DFT results

Q: What does r2SCAN+rVV10 give for ordered In1.5Ga0.5Bi (#26)?
A: The E_form is 0.07 eV per atom.